amorphous phase of LaAlO3, reaction Al-O + HF → Al-F + H-O of one molecule with one Al-O bond, at one 1.78 Å bond picked for a low transition state, with the attacked Al bonded to 4 O, and the leaving O to 3 Al and 1 La at angles of 91°, 92° and 175° to the bond, in the product; r²SCAN+rVV10 (remark: a learned potential made the glass; other bonds change too; the molecule falls apart with no barrier; the attacked bond doesn't fully break); Bader charge of the attacked Al 2.50 e; Bader charge of the leaving O -1.51 e; Bader charge of the molecule's F -0.87 e; Bader charge of the transferred H 0.65 e
amorphous phase of Al3O3N, reaction Al-N + HCl → Al-Cl + H-N of one molecule with one Al-N bond, at one 1.84 Å bond picked as typical, with the attacked Al bonded to 1 O and 3 N, and the leaving N to 4 Al at angles of 102°, 107° and 118° to the bond, before the molecule comes; r²SCAN+rVV10 (remark: a learned potential made the glass); Bader charge of the attacked Al 2.41 e; Bader charge of the leaving N -2.35 e